{"compound": "CoSi2", "space_group": "Fm-3m", "system": "cleavage through a sheet of Se on Si sites in the (111) plane, fluorite-type structure, 2.05 Se per nm² or 1 per 4 primitive cells of the plane, neutral cell, cut between atomic planes 1.53 Å apart, with Si outermost on both sides, with Se in the crystal before cleaving", "method": "r2SCAN", "net Bader charge of selenium [e]": -0.42, "d_min(Se-Co) [Å]": 2.29, "expansion perpendicular to the sheet [Å]": 0.04}
{"compound": "zinc-blende ZnSe", "space_group": "F-43m", "system": "Ti on Zn's site, charge +2", "method": "r2SCAN", "mean QTAIM charge q(Se) of 4 atoms 2.4 Å from the centre of the defect [e]": -0.86, "mean QTAIM charge q(Zn) of 11 atoms 4.1 Å from the centre of the defect [e]": 0.80}
{"compound": "α-cristobalite SiO2(101) with 4.9 single silanols per nm²", "system": "Se atom (in C5H14OSbSeSi; bonded to Si and Sb) of the adsorbed product of the step O-Sb(OEt)2* + Se(SiMe3)2 → O-Sb(OEt)(Se(SiMe3))* + SiMe3(OEt) (earlier: Sb(OEt)3 binds at O-H and loses OEt as EtOH), coverage 0.61 per nm²", "method": "r²SCAN on r²SCAN+rVV10 geometries", "remark": "the product may have lower forms", "ground-state Bader charge of Se [e]": -0.95}
{"compound": "2H-tungsten diselenide", "system": "phosphorus–niobium defect pair (P_Se–Nb_W), 2H phase, at the experimental lattice parameters, q = 0", "method": "r2SCAN", "mean QTAIM charge q(Se) of 2 atoms 4.2 Å from the centre of the defect [e]": -0.54, "mean QTAIM charge q(W) of 2 atoms 4.2 Å from the centre of the defect [e]": 1.07, "Bader effective charge of an individual Se atom at a distance of 4.8 Å from the defect center [e]": -0.55}
{"compound": "zinc-blende gallium arsenide", "space_group": "F-43m", "system": "selenium–beryllium defect pair (Se_As–Be_Ga), charge 0, atom: Se with 1 Be at 2.39 Å and 3 Ga at 2.55 Å, part of the defect", "method": "r2SCAN", "ground-state Bader charge of Se [e]": -0.89}